Calculated properties

crystal	space group	case	functional	remark	substitution energy [eV]
RhNb	No. 51	Hf substitutional on Nb (site 2 of 2), substituted fraction x = 1/12	DFT-LDA	doubtful: it includes the strain energy of another functional's geometry	-0.5
α-iron disilicide	-	Ca substitutional on Fe, substituted fraction x = 1/8	r2SCAN meta-GGA	doubtful	5.1
Al2Ca3Si2	No. 12	In substitutional on Al, substituted fraction x = 1/10	r2SCAN meta-GGA	-	0.1
YAg2Al	Fm-3m	Au substituting for Ag, 1 in 32	HSE06 hybrid DFT	-	-0.8
Pt2B	P63/mmc	Mg substituting for Pt, 1 in 16	HSE06 hybrid DFT	-	-1.4
Cu2Rh3Y	No. 191	Hf substitutional on Y, substituted fraction x = 1/6	HSE06 hybrid DFT	doubtful: it relaxed to a cell whose proportions differ from the given one's by over 8%	-2.9
zirconium germanate (ZrGeO4)	No. 88	Rh substitutional on Zr, substituted fraction x = 1/8	SCAN+rVV10	doubtful: it includes the strain energy of another functional's geometry	11.4
scheelite-type zirconium silicate	-	Ti substitutional on Zr, substituted fraction x = 1/4	r2SCAN+D3(BJ)	-	2.5
Zn2HgMgTe4	No. 160	In substitutional on Zn (site 2 of 2), substituted fraction x = 1/8	GGA-PBEsol	-	0.9
cubic Y2O3	Ia-3	Ta substituting for Y (site 1 of 2), 1 in 16	SOGGA	doubtful	4.9
HP-clinoenstatite magnesium metasilicate	-	Cr substitutional on Si, substituted fraction x = 1/8	HSE06 hybrid DFT	-	3.5
In5AlP4As2	Pm	Hg substituting for Al, 1 in 4	r2SCAN+rVV10	-	2.3
Zr2Hf2C3	No. 2	N substitutional on C (next to 3 Hf and 3 Zr), substituted fraction x = 1/12	r2SCAN meta-GGA	-	-1.9
Zn4La2MgSi3	No. 21	Li substitutional on Zn (site 1 of 3), substituted fraction x = 1/12	r2SCAN+SOC	-	-0.6
PbClBr	No. 62	Sn substitutional on Pb, substituted fraction x = 1/8	HSE06 hybrid DFT	-	0.6
NbTiSi	No. 157	W substitutional on Ti, substituted fraction x = 1/9	HSE06 hybrid DFT	-	1.4
V6FeIr	Pm-3	Al substituting for Fe, 1 in 4	r2SCAN meta-GGA	-	-0.5
B2 ruthenium aluminide	No. 221	Sc substitutional on Ru, substituted fraction x = 1/16	HSE06 hybrid DFT	-	0.0
BiBa4Se2	No. 141	S substitutional on Se, substituted fraction x = 1/8	vdW-DF2	doubtful: it includes the strain energy of another functional's geometry	-0.3
Pd13In3	Amm2	Cd substituting for In (next to 1 In and 11 Pd), 1 in 6	BEEF-vdW	doubtful: it includes the strain energy of another functional's geometry	0.7
hexagonal CoMnGe	No. 194	Au substitutional on Co, substituted fraction x = 1/12	GGA-PBEsol	-	1.6
beta-GaS	P63/mmc	Al substituting for Ga, 1 in 16	PET-OMat-S+D3(BJ) (machine-learned potential)	-	-0.5
Sn2PdAu3In3	No. 156	Cd substitutional on Sn (10-fold site), substituted fraction x = 1/8	HSE06 hybrid DFT	doubtful	-0.3
orthorhombic cadmium diphosphide	-	Mn substitutional on P (site 2 of 2), substituted fraction x = 1/16	PET-OMat-S (machine-learned potential)	-	2.1
AlGa3P2Sb2	No. 5	Se substitutional on P, substituted fraction x = 1/8	PET-OMAD-S (machine-learned potential)	-	-0.2
galena (lead sulfide)	No. 225	Mg substitutional on Pb, substituted fraction x = 1/16	GGA-PBEsol	-	-1.3
Sn2ZrHfSe8	No. 164	P substitutional on Se (site 2 of 4), substituted fraction x = 1/24	PET-OMat-S+D3(BJ) (machine-learned potential)	-	1.7
zirconium triselenide (ZrSe3)	No. 11	Te substitutional on Zr, substituted fraction x = 1/8	r2SCAN+rVV10	-	5.7
CdSnZn2Te4	I-4	Sb substituting for Cd, 1 in 4	SevenNet-0 (machine-learned potential)	-	1.2
Zn2Ba2O2SeTe	No. 156	N substitutional on Se, substituted fraction x = 1/4	r2SCAN meta-GGA	-	4.3
Sn2TiS2Se4	No. 164	P substitutional on Se (next to 3 Ti), substituted fraction x = 1/16	SevenNet-0+D3(BJ) (machine-learned potential)	-	1.2
Zn5Ag4	No. 139	In substitutional on Zn (next to 4 Ag and 8 Zn), substituted fraction x = 1/15	AM05	doubtful: it includes the strain energy of another functional's geometry	0.5